DFT results

Crystal & Symmetry & Case & Theory & Remark & Result \\
\hline
CsCO3 & No. 167 & neutral Va_Cs, 40-atom cell, chemical potentials of the pure elements & LDA & doubtful: it includes the strain energy of another functional's geometry & E_f 4.31 eV \\
L12 PtNi3 & Pm-3m & (111) surface, 8.3 Å film & PBEsol & - & γ_surf 2.10 J/m² \\
SnGe14Si & P3m1 & neutral Si-on-Sn antisite, 64-atom cell, from the pure elements & r²SCAN+rVV10 & doubtful: it includes the strain energy of another functional's geometry & E_f -0.25 eV \\
Au3Sn2Bi(010) surface & No. 11 & 4.2 Å thin film & HSE06 & - & DOS near EF (about ±0.2 eV) 0.311 states/eV per atom \\
La6AlSb2 & - & (10-10) film, about 7 Å thick (on the ordered crystal's own axes), with Y for the outermost La & r2SCAN & - & DOS near EF (about ±0.2 eV) 1.595 states/eV per atom \\
Zr10Si7 & No. 162 & As_Si (6-fold site), 1 of 21 replaced & PBEsol & - & DOS near EF (about ±0.4 eV) 0.584 states/eV per atom \\
MgZnO2 & Cm & neutral Mg vacancy (site 1 of 3), 36-atom cell & PBEsol & - & net spin magnetisation per cell 2 Bohr magnetons; maximum local spin moment 0.250 Bohr magnetons \\
Ag3Zn3In(0001) surface & No. 176 & 7.0 Å thin film & MACE-MPA-0 (machine-learned potential) & - & γ_surf 0.59 J/m² \\
Ga4N3As & Cm & (010) surface, 6.7 Å film & PBEsol & - & γ_surf 0.63 J/m² \\
Pd3Au2AgSn6(100) surface & No. 12 & 19.8 Å thin film & HSE06 & - & DOS near EF (about ±0.2 eV) 0.307 states/eV per atom \\
Nb3Al2C & P4132 & (001) surface, 5.3 Å film & r2SCAN & - & mean nearest-neighbour distance 2.273 Å; slab thickness d between the centres of the outermost atoms 4.503 Å; shortest interatomic distance 1.988 Å \\
Mg3ZrIr4 & No. 123 & neutral Va_Mg (site 3 of 3), 32-atom cell, chemical potentials of the pure elements & PBEsol & - & E_f 3.55 eV \\
Ni2Si(100) surface & No. 129 & 11.9 Å thin film & PBEsol & - & γ_surf 2.14 J/m² \\
Mg3V2O8 & No. 64 & W_V, 1 of 4 replaced & PBEsol & - & net spin magnetisation per cell 1 Bohr magnetons; maximum local spin moment 0.335 Bohr magnetons \\
Rb2VCl3F(100) surface & No. 71 & 8.4 Å thin film & r²SCAN+D3(BJ)-ATM & not the ground state & magnetic moment per atom 0.43 μ_B/atom \\
Ta3W2Mo2(010) surface & No. 2 & 6.0 Å thin film & r²SCAN+SOC & doubtful: a label or description may not fit the structure that was computed & E_vac − EF 4.42 eV \\